Calculations on ZnO (P63mc) with La on 1.39% of the Zn sites (5.9×10²⁰ cm⁻³) (periodic array of neutral dopants, at the undoped r2SCAN lattice, no spin-orbit coupling) with r²SCAN (remark: not checked against measurements) yield a dopant scattering potential for electrons (rms matrix element times cell volume, between states 0.40 Å⁻¹ apart and 0.54 eV from the band edge) of 47 eV Å³.